Computed values

Calculations on CsKH2Br4 (space group I422) (lattice parameters set to CsKH2Cl4 values) with DFT-PBEsol (remark: doubtful: two programs disagree under PBEsol; without LO-TO splitting) yield a maximum zone-center phonon frequency (no LO-TO splitting) of 1101 cm⁻¹.